dissociative ionization of gaseous Rh(SiH3)(CO)4 to Rh(CO)4⁺ + SiH3 + 2e⁻ by electron impact was studied in ωB97M-V//ωB97X-D3(BJ) (remark: not checked against measurements), where its thermochemical threshold at 0 K equals 9.16 eV. Within RPBE, substitutional Sn in face-centered cubic iridium (remark: the same calculation in PBEsol missed its lab check) is found to have an Ω_rel of 5.3 Å^3, a biaxial strain coefficient of the formation energy, (111) plane, tensile strain positive of -164 meV/% and a formation energy change per unit tensile strain under [100] uniaxial stress of -49 meV/%.